Computed values

Q: What does PET-OMATPES, in a cluster expansion on structures that the potential relaxed and DFT didn't give for YNi2ScO6 [R3] (pair: Sc Y)?
A: The order–disorder transition temperature from an MLIP-based cluster expansion is 290 K, the onset temperature of the fully disordered phase (ML-potential cluster expansion) is 300 K, the antisite fraction at 1000 K from an MLIP-based cluster expansion is 50 % and the E_ord (MLIP-CE) is 3 meV atom⁻¹.

Task: estimate the PET-MAD, in a cluster expansion on structures that the potential relaxed and DFT didn't result for Ti₂NbSi (titanium niobium silicide) [I4̄, No. 82] (pair: Nb Ti).
Answer: order–disorder transition temperature from an MLIP-based cluster expansion 512 K, onset temperature of the fully disordered phase (ML-potential cluster expansion) 3173 K, antisite fraction at 1000 K from an MLIP-based cluster expansion 44.9 % and E_ord (MLIP-CE) 22 meV atom⁻¹